{"formula": "Rb2NaGaAs2", "sg": "Ibam", "xc": "r²SCAN+rVV10", "band centre from the valence band top (filled shells, As 4s) [eV]": -9.53, "electrons per atom (filled shells, As 4p)": 4.3, "band centre from the valence band top (filled shells, As 4p) [eV]": -1.36}
{"formula": "Ca2Zn2As3", "sg": "C2/m", "xc": "r²SCAN with spin–orbit coupling", "valence spin splitting [meV]": 0.00, "valence spin splitting coefficient α [eV Å]": 0.00, "conduction spin splitting [meV]": 0.00, "conduction spin splitting coefficient α [eV Å]": 0.00}